| Formula | Space group | System | Functional | Remark | Result |
|---|---|---|---|---|---|
| Ti6CN2 | P-31m | - | PBEsol | doubtful | net magnetic moment μ 0.1 μB/atom |
| SnZrSi₂O₈ | #13 | m/n superlattice, m = 2, n = 2 | rigid-ion Morse (force field) | - | mean atomic volume 10 Å³ per atom |
| Mo2NiPt | P2/m | 2 + 2 superlattice | SevenNet-0 (machine-learned potential) | - | Hill shear modulus 39.01 GPa; Young's modulus (Voigt–Reuss–Hill average) 111.0 GPa; ν (Hill average) 0.422; polycrystalline longitudinal sound velocity 4.749 km/s; S-wave velocity of the polycrystalline material 1.740 km/s; elastic-constant Debye temperature T_D 242.0 K |
| PdCuHf₂ | #25 | m/n superlattice, m = 3, n = 3 | PBEsol | - | calculated bandgap 0.0 eV |